Simulation summary

Task: estimate the PBEsol result for the Ga2AlP3 (11-20) surface [P3m1, #156] (3.9 Å thick film).
Answer: surface energy γ 0.74 J/m^2